First-principles data

* Ti4WGe5Sb5 [P4/nmm]: r2SCAN ρ 8.00 g/cc, energy above the convex hull of competing phases 55 meV atom⁻¹, cohesion energy 4.23 eV/atom, total density of states (TDOS) at EF 0.30 per eV per atom
* Ga7Pd16Hf6 [No. 225]: r2SCAN bulk elastic modulus 170 GPa